Simulation summary

formula; symmetry; case; functional; remark; result
H_i in a-In-Ga-Zn-O (In:Ga:Zn = 5:1:6); -; 162-atom sample no. 6, Fermi level at the conduction band minimum, against ½H2; HSE06 (relaxed in HSE06); "a learned potential made the glass; not checked against measurements; includes a lasting rearrangement of the glass"; formation energy of a hydroxyl with two nearby trapped electrons at the most stable site in charge state -1 0.38 eV
Ir(111) with one fcc-bound O atom per four top-layer Ir atoms (2×2 periodicity); -; Ru atom (bonded to H and 10 C) of intact adsorbed RuCp2, coverage 0.98 per nm²; PBEsol ΔSCF on r2SCAN+rVV10 geometries; "its lab check passed, but had no case like this; partly dissociated, with a bond stretched by over 18%; its calibration, in a metal, may not carry over; less sure for a transition metal in a compound"; Ru 3d5/2 binding energy (referenced to the Fermi level, calibrated to one measured line) 280.67 eV
amorphous multicomponent oxide with In, Ga and Zn cations in a mole ratio of 4:2:3; -; "O atom (bonded to 2 In, 1 Ga and 1 Zn; 2.92 Å from the defect) at an O vacancy holding one H (charge +1; as H on metal; the missing O was bonded to 1 In, 1 Ga and 1 Zn; nearest metals Ga at 1.9 Å, Zn at 2.3 Å, In at 2.6 Å, Zn at 3.0 Å and In at 3.5 Å)"; r²SCAN; "such values missed their lab check; a learned potential made the glass; the sign means little, as η is near 1"; "electric quadrupole coupling constant C_Q of the O-17 nucleus -1.82 MHz; η_Q 0.97"
oxygen vacancy near the Al₂O₃/GaN(0001) interface; -; 0.8 Å into the amorphous Al2O3 from interface 1, the Ga face, (0001), of GaN against Al2O3, total charge +1, reaction: H in the O vacancy → the vacancy + H on a nearby anion; r2SCAN + harmonic transition-state theory; "one path at one site in one model; only H's modes are counted; no tunnelling; not checked against measurements"; "KIE (k_H/k_D) of the forward reaction at 125 °C 1.8; KIE (k_H/k_D) of the forward reaction at 400 °C 1.6"
single Cu adatom at a close-packed step of fcc Co(100); -; -; r2SCAN+rVV10; this method missed its lab check on barriers; "upper-terrace surface diffusion activation energy, hop mechanism 0.463 eV; E_a for hopping along the step foot 0.334 eV; interlayer hopping barrier E_a, upper step edge → lower terrace 0.640 eV; excess energy of the hop-down transition state over the terrace-hop transition state 0.234 eV; exchange barrier for interlayer transport down the step, measured from the upper-edge site 0.708 eV; E_ES (exchange), descent saddle relative to terrace saddle 0.302 eV"
InGaZnO₄ quenched into the amorphous state at 270 K ps⁻¹; -; "Zn atom (neighbours O at 1.89, 1.90, 1.95 and 2.27 Å; nearest metal Zn at 2.97 Å; 2.9 Å from the defect) at interstitial H (charge +1; as a hydroxyl; nearest metals Ga at 2.4 Å, Zn at 2.5 Å, Zn at 2.6 Å, In at 2.9 Å and Zn at 2.9 Å)"; r²SCAN; "not checked against measurements; a learned potential made the glass; includes a lasting rearrangement of the glass; without the cell's charged background, about 0.2 eV higher per unit of positive charge; with the core hole its sign may differ"; "initial-state contribution to the Zn 1s binding energy shift from the average over Zn atoms in the defect-free film 0.25 eV; defect-induced initial-state shift in the Zn 1s binding energy of the same atom 0.34 eV"
amorphous multicomponent oxide with In, Ga and Zn cations in a mole ratio of 1:3:6; -; "O atom (neighbours Ga at 1.84 Å (which has 3 O), Ga at 1.87 Å (4 O), Zn at 1.97 Å (5 O); 2.88 Å from the defect) at an O vacancy holding two H (charge 0; as two H on metals; the missing O was bonded to 1 In, 1 Ga and 1 Zn; nearest metals Ga at 2.2 Å, Zn at 2.2 Å, In at 2.3 Å, Zn at 3.3 Å and Zn at 3.5 Å)"; r2SCAN ΔSCF; "not checked against measurements; a learned potential made the glass"; oxygen 1s core-level binding energy minus its mean value in the film without defects 0.26 eV
the aqueous reaction HF + Al(OH)2(OAlF2(H2O))(H2O) → AlF3(H2O) + Al(OH)3(H2O); -; undissociated molecules at 1 mol/L in pure water, no explicit solvent; DLPNO-CCSD(T)/CBS//B3LYP-D4 plus ωB97M-V/SMD solvation; "checked against only a few measurements; the continuum hydrates HF too weakly"; reaction Gibbs energy Δ_rG at 25 °C -19.3 kJ mol⁻¹
Lu₃Ir₃Ga₈; Immm; r2SCAN structure, axes a < b < c; r2SCAN + Boltzmann transport with a constant mean free path; "this method missed its lab check; the mean Hall coefficient's sign depends on the scattering that is assumed; the bands' parts of the mean Hall coefficient nearly cancel, so unequal scattering could change even its sign; so anisotropic that a polycrystal's value can lie far from the mean"; "weak-field ordinary Hall coefficient at 295 K with the magnetic field along the a axis -3.07 ×10⁻¹⁰ m³/C; normal Hall coefficient at 295 K (low field along b, negative for n-type conduction) 4.12 ×10⁻¹⁰ m³/C; low-field ordinary Hall coefficient R_H at 295 K for B ∥ c 1.35 ×10⁻¹⁰ m³/C; low-field ordinary Hall constant at 295 K, averaged over field directions (positive if hole-like) 0.798 ×10⁻¹⁰ m³/C"
aqueous-phase Si–H bond breaking induced by OH⁻ in the Si(GeH₃)₂F–H cluster representing SiGe; -; 3 further explicit waters, etchant at 1 mol/L, associative path; PBE0-D3(BJ)/SMD//B3LYP-D4; "this method missed its lab check; in ωB97M-V/SMD it lies below a neighboring minimum, so is no barrier from that side"; G(TS1) − ΣG(isolated reactants) at 25 °C (Si–O bond formation and 2 H transfers) 35.0 kJ mol⁻¹
P42/nmc tetragonal ZrO₂:(Nb,N), Nb on 3.12% of cation sites, N on 1.56% of anion sites; -; stress-free, one quasi-random Zr31NbO63N cell; r2SCAN+rVV10; -; "ECN of N 2.5; average length of bonds to N 2.017 Å"
clean TiN (100) facet; -; "WF6 adsorbed on a full inhibitor layer of aniline (bound by aniline → C6H6N* + ½ H2; 4.5 per nm²), 1.78 nm² cell"; r2SCAN+rVV10; not checked against measurements; non-dissociative adsorption energy (negative if bound) -0.57 eV
SiFI₃* → SiFI₂* + I* on the Si-terminated CoSi₂(111) surface; -; -; harmonic transition-state theory on rev-vdW-DF2; this method missed its lab check on barriers; "log10(k_f/s⁻¹) at 200 °C 7.3; log10(k_f/s⁻¹) at 300 °C 8.3; log10(k_f/s⁻¹) at 400 °C 9.0; log₁₀(k_−1/s⁻¹), reverse step, per site with θ = 1 for each reacting adsorbate, T = 300 °C -3.9; log10 of the reaction probability per incident gas molecule at 300 °C -3.7"
3C-silicon carbide; -; point defect Li_{C}, charge +3, Li relaxed off the site, like an interstitial beside a vacancy, no free-carrier scattering, 1e20 defects/cm³, 300 K, relaxation-time approximation; r2SCAN + T-matrix and Boltzmann transport; "this method missed its lab check on dopants that give free carriers; the defect's scattering is probably a little low; may not be converged in the phonon mesh"; "vibrational frequency below which modes carry 50% of the phonon heat flux 1.9 THz; phonon mean free path at 50% cumulative thermal conductivity 3200 nm"
SiOCH model surface of methylated a-SiO₂ (2.8 Si-CH₃/nm², 1.4 OH/nm²); -; "reaction [C4H11O3Si]* + Ru(tmm)(CO)3 → [C4H11O3Si]Ru(tmm)(CO)2* + CO (Ru(tmm)(CO)3 = tricarbonyl(trimethylenemethane)ruthenium) at a full inhibitor layer of butyltrihydroxysilane (bound by Si(nBu)(OH)3 → SiC4H11O3* + H*; 2.8 per nm²), less one molecule per cell,, 1.45 nm² cell, gas at 10 Pa"; transition-state theory on HSE06-D3(BJ)//r2SCAN+rVV10; "not checked against measurements; an unconfirmed saddle; one patch of a glass that a learned potential made; the slab may have a lower form; with estimated vibrations"; "activation energy of the reaction from the adsorbed state, from the local Arrhenius slope at 250 °C 2.04 eV; log10(k/s⁻¹) from the adsorbed state at 250 °C -6.5; log10 k_r (reverse reaction, k_r in s⁻¹) at 250 °C 7.5; log10 of the reactive sticking coefficient at 250 °C -17.4"
wurtzite AlN with Lu on 33.3% of the cation sites; -; (0001) film at 0% biaxial strain, one quasi-random Al32Lu16N48 cell; GGA-PBEsol; the same calculation in r2SCAN+rVV10 missed its lab check; "ε_∞ perpendicular to c 5.48; ε_∞,∥ 5.70"
the gas-phase reaction PH2(OtBu) → PH2 + OtBu; -; -; CCSD(T)//PBE0-D3(BJ); not checked against measurements; reaction enthalpy for bond cleavage at 298 K 330.3 kJ mol⁻¹
La/Al co-doped CaTiO₃ perovskite (4 La replacing Ca and 4 Al replacing Ti per 8 f.u.); -; one quasi-random cell, stress-free, space group P1, pseudocubic axes a ≤ b ≤ c, single domain at 0 K and fixed strain; GGA-PBEsol; "the same calculation in r2SCAN+rVV10 missed its lab check; the perovskite cell's tilts and polarity may come from its cation order; the cell is polar, so this may be a frozen ferroelectric's response; r2SCAN+rVV10 overestimates undoped CaTiO3's permittivity"; "average total (electronic + ionic) dielectric constant 47.8; static relative permittivity along the a axis 50.3; b-axis static k value 41.9; static permittivity ε_c 51.1"
AlClF₂* → AlClF* + F* on the Al-terminated Al₃Ti(110) surface; -; -; r2SCAN+rVV10//rev-vdW-DF2; the same calculation in rev-vdW-DF2 missed its lab check; "forward activation barrier from the adsorbed reactant 0.75 eV; apparent activation barrier, referenced to the gas-phase reactant -1.66 eV"
splitting of chemisorbed CH₂ into adsorbed CH and a hydrogen adatom on Si-terminated WSi₂(112) with the tetragonal structure; -; -; harmonic transition-state theory on r2SCAN+rVV10//rev-vdW-DF2; "the same calculation in rev-vdW-DF2 missed its lab check on barriers; the surface itself rearranges"; "log10(k_f/s⁻¹) at 200 °C 5.3; log10(k_f/s⁻¹) at 300 °C 6.7; log10(k_f/s⁻¹) at 400 °C 7.6; log₁₀(k_−1/s⁻¹), reverse step, per site with θ = 1 for each reacting adsorbate, T = 300 °C 2.5"
ordered Hf₀.₅Zr₀.₅O₂; Pc; V_{Hf}–V_{O} center, polar orthorhombic phase, Hf and Zr in alternate (001) planes, charge -3, spin 1/2, on the O site with 2 Hf and 1 Zr at a mean 2.11 Å, about C1 symmetry, nucleus: Zr with 6 O at 2.02 to 2.28 Å, with the most spin; PBEsol on HSE06 geometries; not checked against measurements; quadrupole interaction constant eQV_zz/h for zirconium-91 -59.6 MHz
amorphous In-Ga-Zn oxide (In:Ga:Zn = 1:4:1); -; "Zn atom (with a share of the trapped electrons; neighbours O at 1.99, 2.05, 2.15 and 2.20 Å; nearest metal Ga at 2.40 Å; 3.17 Å from the defect) at an O vacancy holding one H (charge -1; as H on metal; the missing O was bonded to 3 Ga; nearest metals Ga at 1.8 Å, Ga at 2.2 Å, Ga at 2.4 Å, Ga at 2.8 Å and Zn at 3.2 Å)"; r2SCAN ΔSCF; "not checked against measurements; a learned potential made the glass; it may ionize in a larger cell; metals trap two of the electrons, and in HSE06 such forms are almost never as stable as charge +1; without the cell's charged background, about 0.2 eV higher per unit of positive charge"; zinc 2p core-level binding energy minus its mean value in the film without defects -0.51 eV
zinc-blende indium(III) arsenide; F-43m; point defect S_{As}, charge +1, no free-carrier scattering, 1e20 defects/cm³; HSE06 (partly with r2SCAN force constants) + T-matrix and Boltzmann transport; "the same calculation in r2SCAN missed its lab check on dopants that give free carriers; the defect's scattering is probably a little low"; "average phonon-defect scattering rate at 0.5 THz due to force-constant changes only 0.0045 ns⁻¹; average phonon-defect scattering rate at 1 THz due to force-constant changes only 0.25 ns⁻¹; average phonon-defect scattering rate at 1.5 THz due to force-constant changes only 5.1 ns⁻¹; average phonon-defect scattering rate at 2 THz due to force-constant changes only 10 ns⁻¹"
wurtzite Ga₀.₇₅Sc₀.₂₅N with 2.08% B on the cation sublattice; -; stress-free, one quasi-random Ga35Sc12BN48 cell; r²SCAN; not checked against measurements; open-circuit longitudinal sound velocity along the c axis 7.35 km/s